First-principles data

LDA gives polar orthorhombic (Pca21) ZrO2 with Er on 6.25% of the cation sites and compensating vacancies on 1.56% of the O sites (fully relaxed Zr30Er2O63 supercell, one special quasi-random structure) (remark: not checked against measurements) a cell parameter a of 5.219 Å, a lattice constant b of 5.030 Å and a c of 5.058 Å.